With DFT (r2SCAN), we obtain for the P-4m2 phase of GaAlAs₂ in which sulfur substitutes for 6.25% of the arsenic atoms (1.4×10²¹ dopants per cm³) (ordered alloy, periodic array of neutral dopants, at the undoped r2SCAN lattice, site symmetry mm2) (remark: not checked against measurements) an average bond length around S of 2.469 Å, a smallest interatomic separation between S and its nearest neighbors (NN) of 2.394 Å, a d_max(S–NN) of 2.544 Å, a S offset from the regular lattice position of 0.04 Å and a mean NN distance d_NN of the replaced atom (undoped host) of 2.457 Å.